At the the Bethe-Salpeter equation (on r²SCAN's bands) level, H3 O1 Rb3 (Cmc2$_{1}$, #36) shows a BSE-calculated electron–hole binding energy of the lowest-lying spin-singlet exciton of 1.199 eV, an E(first bright exciton) − E(S$_{1}$) of 65 meV, an energy of the first non-dark singlet exciton relative to the lowest singlet of 65 meV, a total oscillator strength f$_{tot}$ of the first bright exciton of 2.05 per nm³, a lowest bright exciton oscillator strength for optimally polarised light of 6.2 per nm³ and a singlet–triplet energy gap ΔE$_{ST}$ of 430.5 meV.
At the the Bethe-Salpeter equation (on r²SCAN's bands) level, Li1 N1 O2 (Imm2, #44) shows a BSE-calculated electron–hole binding energy of the lowest-lying spin-singlet exciton of 3.438 eV, an E(first bright exciton) − E(S$_{1}$) of 2167 meV, a total oscillator strength f$_{tot}$ of the first bright exciton of 0.19 per nm³, a lowest bright exciton oscillator strength for optimally polarised light of 0.6 per nm³ and an exchange splitting between the lowest singlet and triplet excitons of 1018.3 meV.